Calculated properties

We ran ωB97M-V//ωB97X-D3(BJ) on CdCl⁻ → Cl⁻ + Cd (gas phase) (remark: not checked against measurements) and found that its ΔE of dissociation at 0 K is 0.72 eV. When a gain peak (mostly the Si-H stretch of SiH bonded to three Si) in the infrared difference spectrum (after less before, reacting groups only, field normal to the surface, 20 cm-1 line width) of the step Si2H6(g) → Si2H5* + H* (at the two atoms of one dimer (bare Si and bare Si)) on Si(001)-2×1 with adsorbed H on all spectator sites (2.4 nm² cell) is calculated with r2SCAN+rVV10 (remark: not checked against measurements; this method's intensities are noisy on Si and Ge, and weak ones by twofold or more; the product may have lower forms), the height-matched single-line IR intensity gained per simulation cell is 11 km/mol. We ran DFT-r2SCAN on a Ga atom (bonded to 4 O; 2.54 Å from the defect) at an O vacancy holding one H (charge -1; as H on metal; the missing O was bonded to 1 In and 2 Ga; nearest metals In at 1.5 Å, Ga at 1.7 Å, Ga at 2.7 Å, Ga at 3.5 Å and In at 3.7 Å) in amorphous ternary oxide containing indium and gallium in a mole ratio of 1 to 1 (remark: such values missed their lab check; a learned potential made the glass; metals trap two of the electrons, and in HSE06 such forms are almost never as stable as charge +1) and found that its ⁷¹Ga NMR quadrupolar coupling parameter C_Q is 22.1 MHz and its asymmetry parameter of the nuclear quadrupole interaction is 0.72. We ran r2SCAN with HSE06 band edges on Cl at the As position (ClAs) in c-BAs (remark: a lower state may be missing) and found that its E_ZPL (electron capture, initial charge +1) is 0.92 eV, its relaxation energy E_rel (electron capture, initial charge +1) is 0.13 eV, its average phonon energy ⟨ħω⟩ for electron trapping at a defect of charge +1 is 54 meV, its Huang–Rhys factor S (lower bound, electron capture, q = +1) is 2.4, its classical ΔEb for nonradiative electron capture at charge +1 is 1.20 eV and its emission bandwidth at room temperature for electron capture by a center of charge +1 is 0.22 eV. When O vacancy in the vicinity of the a-InGaZnO4/a-SiO2 interface (model no. 2) (6.6 Å into the amorphous InGaZnO4 from interface 1, at a site bonded to 3 Ga + 1 In, Fermi level at the VBM of amorphous InGaZnO4, against O2 molecules) is calculated with DFT-r2SCAN (remark: one site in one model; a nearby site is lower; a lower state of another sort isn't counted; a lower structure may be missing; not checked against measurements), the ΔHf (q = +2) is 2.14 eV. When yttrium and tantalum co-doped o-Hf0.5Zr0.5O2 (Pbcn), dopant contents 6.25% Y and 6.25% Ta of cation sites (stress-free, one quasi-random Hf14Zr14Y2Ta2O64 cell) is calculated with DFT-r2SCAN (remark: not checked against measurements), the minimum pseudocubic lattice parameter is 4.957 Å, the median of the three pseudocubic lattice parameters is 5.234 Å and the largest pseudocubic lattice parameter is 5.741 Å. When Au on Mo's site in free-standing monolayer 2H-MoTe2 is calculated with r2SCAN+rVV10 (remark: not checked against measurements), the formation energy of the uncharged defect relative to face-centred cubic gold and body-centred cubic molybdenum is 3.40 eV. We ran PBE0-D3(BJ)//ωB97X-D3(BJ) on the gas-phase dissociative ionization e⁻ + TiCl(OMe) → TiCl⁺ + OCH3 + 2 e⁻ (remark: not checked against measurements) and found that its thermodynamic threshold energy at 0 K is 11.69 eV. When polar orthorhombic (Pca21) HfO2 with Al on 6.25% of the cation sites and compensating vacancies on 1.56% of the O sites ((111) film at -2% biaxial strain, one quasi-random Hf30Al2O63 cell, single domain, axis 1 the long one and 3 along the polarization as counted from fluorite) is calculated with DFT (LDA) (remark: not checked against measurements; the polar phase is strongly distorted), the clamped-film piezoelectric coefficient d33,f along the film normal is 5.01 pm/V. We ran transition-state theory on HSE06-D3(BJ)//r2SCAN+rVV10 on the reaction O-H* + MoO2Cl2 → O-MoO2Cl* + HCl at a full inhibitor layer of CF3COOH (bound by CF3COOH + OH* → C2O2F3* + H2O; 3.4 per nm²) on amorphous SiO2 surface with an OH density of 4.1 nm⁻² (1.45 nm² cell, gas at 10 Pa) (remark: not checked against measurements; one patch of a glass that a learned potential made; the slab has a lower form; with estimated vibrations) and found that its Ea(from adsorbed state, 400 °C) in the Arrhenius rate law is 1.44 eV, its log10 of the first-order rate constant for reaction of the adsorbed species, in s⁻¹, at 400 °C is 0.8, its decadic logarithm of the reverse reaction rate constant, k in s⁻¹, at 400 °C is 8.4 and its log10 γ (γ = reaction probability per collision) at 400 °C is -13.6. When an ordered monolayer of the phosphonic acid C6H7O3P (R-PO(OH)2 → RPO3H* + ½ H2, R = phenyl) on bare Ru(0001) surface (3.17 molecules per nm², 1 per cell) is calculated with r2SCAN+rVV10 on rev-vdW-DF2 geometries (remark: this kind of calculation missed its lab check; such changes were mostly too negative), the ΔΦ is -2.53 eV. When the reaction 15/2 Mo3Si(s) + Mo(N(CH3)2)4(g) → 3/2 Mo5Si3(s) + Si3N4(s) + 8 Mo2C(s) + 12 H2(g) is calculated with optB88-vdW//rev-vdW-DF2 (remark: this method missed its lab check, putting depositions too far uphill), the electronic contribution to the reaction energy is -6.26 eV, the Gibbs free energy of reaction at 200 °C and 1 bar partial pressure of each gas is -14.66 eV, the Gibbs free energy of reaction at 300 °C and 1 bar partial pressure of each gas is -15.85 eV and the Gibbs free energy of reaction at 400 °C and 1 bar partial pressure of each gas is -17.08 eV. When As diffusion along the Σ5 (210)[001] symmetric tilt grain boundary in fcc Cu is calculated with DFT-r2SCAN (remark: this method missed its lab check), the energy of the segregated solute minus that at its most stable site in bulk Cu is -0.70 eV. We ran DFT-r2SCAN on an O atom (bonded to 2 Ga and 2 Zn; 3.39 Å from the defect) (the lower in coupling of 2 such) at an O vacancy holding one H (charge -1; as H on metal; the missing O was bonded to 2 Ga and 1 Zn; nearest metals Ga at 1.6 Å, Ga at 1.7 Å, Zn at 2.1 Å, Zn at 2.6 Å and Zn at 3.5 Å) in amorphous Ga-Zn oxide (Ga:Zn = 1:2) (remark: such values missed their lab check; a learned potential made the glass; metals trap two of the electrons, and in HSE06 such forms are almost never as stable as charge +1) and found that its ¹⁷O quadrupole coupling C_Q (eQV_zz/h) is -1.89 MHz and its asymmetry parameter of the nuclear quadrupole interaction is 0.76. When wurtzite AlN with B on 25% of the cation sites, with the dopants filling adjacent basal planes in turn (stress-free, Al36B12N48 cell, single domain) is calculated with DFT-r2SCAN (remark: the same calculation in r2SCAN+rVV10 missed its lab check), the piezo coefficient d33 is 4.3 pm/V, the piezo coefficient d31 is -1.9 pm/V, the piezo coefficient d15 is -3.1 pm/V and the effective thin-film piezoelectric constant d33,f, clamped in plane, along c is 3.21 pm/V. When B-doped wurtzite Al0.67Sc0.33N with B on 8.33% of cation sites (stress-free, one quasi-random Al28Sc16B4N48 cell) is calculated with DFT-HSE06 (remark: this method missed its lab check), the theoretical electronic band gap (counting any defect levels) is 3.64 eV. When a Ga atom (bonded to 4 O; 3.84 Å from the defect) at an O vacancy holding one H (charge +1; as H on metal; the missing O was bonded to 1 Ga and 2 Zn; nearest metals Zn at 1.8 Å, Zn at 2.6 Å, Ga at 3.5 Å, Zn at 3.6 Å and Zn at 3.6 Å) in glassy InGaZnO4 is calculated with DFT-r2SCAN (remark: such values missed their lab check; a learned potential made the glass; includes a lasting rearrangement of the glass), the ⁷¹Ga NMR quadrupolar coupling parameter C_Q is -15.6 MHz and the asymmetry parameter of the nuclear quadrupole interaction is 0.54. We ran RPBE on rescaled rev-vdW-DF2 geometries on subsurface interstitial H under the Ru/Si-terminated CsCl-type RuSi(110) surface (the most weakly bound atom of an adsorbed layer of 9.6 H atoms/nm² (7 per cell), with the others left on the surface, most stable site up to 2.15 Å deep) (remark: the same calculation in rev-vdW-DF2 missed its lab check on pure metals) and found that its energy relative to the adsorbed state H* is 1.21 eV. We ran r2SCAN+rVV10 on the removal of one surface atom as H2O(g) on rearranged form of bare monoclinic HfO2(001), after adsorbing 2.8 HBr per nm² (1.05 nm² cell) (remark: not checked against measurements; an upper bound) and found that its energy cost of removal at the easiest site found, with any ligands abstracted from the surface is 1.91 eV. We ran r2SCAN+rVV10 on the removal of one surface atom as ZrBr4(g) on OH-covered m-ZrO2(-111) with 4.5 nm⁻² bridge-bonded OH, after one-for-one Br-for-OH exchange of 4.5 OH nm⁻² (1.33 nm² cell) (remark: not checked against measurements; an upper bound) and found that its energy cost of removal at the easiest site found, with any ligands abstracted from the surface is 7.68 eV. We ran r2SCAN-D4/SMD//B3LYP-D4 with 12 explicit outer waters on the aqueous equilibrium [Ti(OH)4(H2O)2] + NH3 ⇌ [Ti(NH3)(OH)4] + 2 H2O (remark: not checked against measurements, and ωB97M-V/SMD's mean absolute error on binding constants is 1.8 log units) and found that its logarithm of the equilibrium constant (log_10 K) at 25 °C is 2.6. When HOCl-mediated oxidation of the silicon model compound Si(SiH3)3–H at the Si–H bond in aqueous solution (3 further explicit waters, etchant at 1 mol/L, one-step oxidation) is calculated with r2SCAN-D4/SMD//B3LYP-D4 (remark: this method missed its lab check), the G_rel of the reactant complex (RC) at 25 °C, with the infinitely separated reactants set to zero is 30.7 kJ/mol, the Gibbs energy of the transition state relative to the separated reactants (Si-O forms, H-O forms, Si-H breaks, O-Cl breaks and 2 H transfers, 25 °C) is 79.5 kJ/mol and the ΔG of the product complex vs. separated reactants (25 °C) is -317.4 kJ/mol. We ran transition-state theory with Eckart tunneling on r2SCAN-D4//ωB97X-D3(BJ) on the gas-phase reaction SiCl3(CH2CH2CH3) + SiH3OSiOSiH3 → SiCl(OSiH3)2(SiCl2(CH2CH2CH3)) (second reactant: a molecular model of a twofold Si, which is a silylene; surface modeled: silica) (remark: not checked against measurements) and found that its log10(k∞/cm³ molecule⁻¹ s⁻¹) at 100 °C is -21.0, its log10(k∞/cm³ molecule⁻¹ s⁻¹) at 200 °C is -19.9, its log10(k∞/cm³ molecule⁻¹ s⁻¹) at 300 °C is -19.2 and its log10(k∞/cm³ molecule⁻¹ s⁻¹) at 400 °C is -18.7. When single Cd adatom on a free-standing pristine 1H-TaS2 monolayer is calculated with rev-vdW-DF2 (remark: the same calculation in r2SCAN+rVV10 missed its lab check), the binding energy at the most stable site, relative to the free atom (positive = bound) is 0.51 eV, the transition-state energy for penetration relative to the free atom is 3.79 eV, the ΔE at the most stable site vs. bulk Cd is 0.33 eV and the energy change on moving one Cd atom from the bulk to the transition state for crossing the sheet is 4.63 eV.